Calculated properties

a CuInP2S6-type monolayer of CuInP2Se6, lowest form kept from a search in a 1×2 cell, on the polar form's lattice, space group P21 | r2SCAN+rVV10 (remark: not checked against measurements; only roughly relaxed, and may have returned to the polar or another known form) | ΔE relative to the polar state: 20 meV per 10-atom cell | magnitude of the electrostatic potential step across it: 0.000 V | out-of-plane distance Δz between the two surface atomic planes: 4.02 Å